Within r²SCAN, an O atom (bonded to 1 In and 2 Ga; 3.77 Å from the defect) at an O vacancy (charge 0; the missing O was bonded to 3 Ga; nearest metals Ga at 1.4 Å, Ga at 1.7 Å, Ga at 2.0 Å, Ga at 3.3 Å and Ga at 3.7 Å) in amorphous In-Ga-Zn oxide (In:Ga:Zn = 1:4:1) (remark: such values missed their lab check; a learned potential made the glass; includes a lasting rearrangement of the glass) is found to have a ¹⁷O quadrupole coupling constant (C_Q) of 5.05 MHz and an asymmetry parameter η of the electric field gradient tensor of 0.24. An O atom (bonded to 4 In; 2.59 Å from the defect) at interstitial H (charge -1; as H on metal; nearest metals In at 1.8 Å, In at 1.8 Å, In at 3.2 Å, In at 3.5 Å and In at 3.6 Å) in In-Zn-O in the amorphous phase (In:Zn at. ratio 2:1) was studied in r²SCAN (remark: such values missed their lab check; a learned potential made the glass; usually not the lowest form at this charge; includes a lasting rearrangement of the glass), where its ¹⁷O quadrupole coupling constant (C_Q) equals -1.36 MHz and its asymmetry parameter η of the electric field gradient tensor equals 0.24.